DFT results

| Formula | Case | Theory | Wiberg bond index of the Ga–Sb bond to the leaving group | IAO charge on the central Ga atom [e] | Charge of the departing Sb atom in the intrinsic atomic orbital basis [e] | Bond order (Wiberg) of the new Ga–Br linkage |
|---|---|---|---|---|---|---|
| second intermediate state on the reaction path for Ga–Sb bond rupture by HBr in water-solvated Ga(OH)2(H2O)-SbH2 (cluster model for GaSb) | 3 further explicit waters, etchant at 1 mol/L, its parts already together, a path on which the metal first binds the new group; at this point: with the bond whole and a new group other than water on the metal | ωB97M-V/SMD//B3LYP-D4 | 0.72 | 0.92 | 0.69 | 0.88 |